1. monoclinic LaVO4, temperature: 600: hybrid DFT (HSE06) HSE06 κph(600 K) along the crystallographic c axis from the Peierls–Boltzmann equation 1.49 W/m·K
2. rock-salt YbO, temperature: 600: hybrid DFT (HSE06) HSE06 κph(600 K) along the crystallographic c axis from the Peierls–Boltzmann equation 5.17 W/m·K
3. triclinic Y3CuO6 (P-1, #2), temperature: 600: hybrid DFT (HSE06) HSE06 κph(600 K) along the crystallographic c axis from the Peierls–Boltzmann equation 3.10 W/m·K
4. orthorhombic Al2SiO5 (Pnnm, #58), temperature: 600: hybrid DFT (HSE06) HSE06 κph(600 K) along the crystallographic c axis from the Peierls–Boltzmann equation 6.64 W/m·K